Simulation summary

According to r2SCAN, the N–vacancy complex in Ag (No. 225) (equilibrated vacancies, P_NH3 = P_H2 = 1 bar, provided no compound phase forms) (remark: not checked against measurements; a site further from the vacancy may bind it more) has a log10 of the solubility in N atoms per host atom (100 °C) of -58.8, a log10 of the solubility in N atoms per host atom (400 °C) of -31.4 and a log10 of the solubility in N atoms per host atom (800 °C) of -18.5.

At the PBEsol + non-self-consistent spin-orbit coupling on rescaled r2SCAN geometries level, a substrate-free layer, 0.76 nm thick, parallel to the (111) plane of OsSi (No. 221) (9 atomic layers, Si-terminated on both sides, T = 300 K, transport along [1-21]) (remark: not checked against measurements) shows a ballistic conductance per width (Fermi level shifted by -0.2 eV) of 7.15 G₀/nm, a ballistic conductance per width (Fermi level shifted by -0.1 eV) of 6.75 G₀/nm, a ballistic conductance per width (Fermi level shifted by +0.1 eV) of 4.90 G₀/nm and a ballistic conductance per width (Fermi level shifted by +0.2 eV) of 4.28 G₀/nm.